Simulation summary

We ran r2SCAN meta-GGA on a neutral cobalt-on-niobium antisite defect (CoNb) in ordered Ta0.5Nb0.5Co2 in P-6m2, no. 187 (36-atom cell) and found that its mean outward displacement of first-shell atoms from the defect site is -0.047 Å and its max. displacement of host atoms is 0.155 Å.

We ran r2SCAN meta-GGA on a neutral phosphorus-on-gallium antisite defect (PGa) (site 1 of 2) in ordered In0.25Ga0.5Al0.25P in Amm2, no. 38 (32-atom cell) and found that its mean outward displacement of first-shell atoms from the defect site is 0.022 Å and its max. displacement of host atoms is 0.223 Å.